Calculated properties

rev-vdW-DF2 predicts that the reaction Ir(MeCp)(cod)* → Ir(cyclo[CCH2CH2CHCHCH2CH2CH])(MeCp)* + H* on Ir(111) precovered with 3.7 NH per nm² (1.61 nm² cell, cod: 1,5-cyclooctadiene) (remark: the layer has a lower arrangement that the search missed; the search may have missed a lower arrangement of the layer) has a TS C···H distance (bond cleavage) of 1.71 Å, an absolute value of the transition-state imaginary frequency, frozen slab of 744 1/cm, a Bader charge on the adsorbate in the transition state (net) of 0.04 e and a change in forward activation energy on including zero-point energy of -0.19 eV.